Calculated properties

## orthorhombic RuPdCaSi$_{2}$ (F222, No. 22)
r²SCAN results
ρ: 5.970 g/cm3
average nearest-neighbor distance ⟨d$_{NN}$⟩: 2.553 Å
average distance between Si and its 5 nearest neighbours: 2.428 Å

## Ta2WNb (F-43m)
r²SCAN results
ρ: 15.23 g/cm3
average nearest-neighbor distance ⟨d$_{NN}$⟩: 2.828 Å
unit-cell parameter a: 6.531 Å
avg. NN distance at the Nb site (8 neighbors): 2.828 Å